First-principles data

Calculations on an O atom (bonded to 1 In and 2 Zn; 3.10 Å from the defect) at an O vacancy holding one H (charge -1; as H on metal; the missing O was bonded to 2 In and 1 Zn; nearest metals In at 1.4 Å, In at 2.4 Å, Zn at 2.6 Å, Ga at 3.1 Å and In at 3.7 Å) in amorphous InGaZnO4 of low density (4.75 g/cm³) with HSE06 on r2SCAN geometries (remark: such values missed their lab check; a learned potential made the glass; metals trap two of the electrons, and in HSE06 such forms are almost never as stable as charge +1) yield a ¹⁷O QCC (C_Q) of 5.06 MHz.